Simulation summary

| formula | space group | system | functional | result |
|---|---|---|---|---|
| Ge3Si | P3m1 | -1.5% biaxial strain in the (0001) plane | PBEsol | length of lattice vector a 3.906 angstrom; cell parameter along the c axis 13.09 angstrom; theoretical density 4.725 g/cm³; mean nearest-neighbour (NN) spacing 2.404 angstrom; d_min(Ge–first shell) 2.401 angstrom; longest Ge bond length in the first coordination shell 2.464 angstrom |
| orthorhombic In4SbBi3 | Amm2 | uniaxial strain ε = -1.6% along [010] | PBEsol | length of lattice vector a 4.881 angstrom; unit-cell edge length b 9.662 angstrom; cell parameter along the c axis 9.774 angstrom; theoretical density 8.704 g/cm³; mean nearest-neighbour (NN) spacing 3.068 angstrom; d_min(Sb–first shell) 3.027 angstrom |